| crystal | method | remark | n-type SBH [eV] | p-type SBH [eV] |
|---|---|---|---|---|
| TmTl(110) on HfO$_{2}$(011) [Pbca] | r²SCAN+rVV10 with HSE06 band edges | this method failed a lab check: a barrier's change between two metals on one substrate; 4f levels left out | 0.88 | 5.13 |
| InGaAs$_{2}$(110) contacted by LaOs$_{2}$ | r²SCAN with HSE06 band edges | this method failed its lab check | -0.06 | 0.58 |
| GaN(10$\bar{1}$0) contacted by TiAl$_{3}$ | r²SCAN with HSE06 band edges | this method failed its lab check | 0.52 | 2.63 |
| ScPd$_{3}$(110) on cubic ZnS(110) | r²SCAN+rVV10 with HSE06 band edges | this method failed a lab check: a barrier's change between two metals on one substrate | 1.63 | 1.77 |
| Pr(0001) on Si$_{2}$N$_{2}$O(010) | r²SCAN+rVV10 with HSE06 band edges | this method failed a lab check: a barrier's change between two metals on one substrate; 4f levels left out | 3.00 | 3.65 |
| Pm-3m TbHg(100) on I-42m Cu2ZnGeS4(001) | r²SCAN+rVV10 with HSE06 band edges | this method failed a lab check: a barrier's change between two metals on one substrate; 4f levels left out | 1.06 | 0.60 |
| BAs(001) contacted by ZrRu | r²SCAN with HSE06 band edges | this method failed its lab check | 0.81 | 0.95 |
| Nb$_{3}$B$_{2}$(110) on AlPO$_{4}$(0001) | r²SCAN+rVV10 with HSE06 band edges | this method failed a lab check: a barrier's change between two metals on one substrate | 2.42 | 5.42 |
| Fm-3m Yb(111) on P-3m1 Ge2Sb2Te5(0001) | r²SCAN+rVV10 with HSE06 band edges | this method failed a lab check: a barrier's change between two metals on one substrate | -0.26 | 0.59 |
| Fm-3m VN(100) on P42/mnm FeGa3(001) | r²SCAN+rVV10 with HSE06 band edges | this method failed a lab check: a barrier's change between two metals on one substrate | 0.46 | 0.46 |
| HfSiS(001) on MgIn$_{2}$S$_{4}$(100) | r²SCAN+rVV10 with HSE06 band edges | this method failed a lab check: a barrier's change between two metals on one substrate | 0.12 | 2.60 |
| AlGaAs$_{2}$(001) contacted by V$_{5}$Si$_{3}$ | r²SCAN with HSE06 band edges | this method failed its lab check | 0.82 | 0.92 |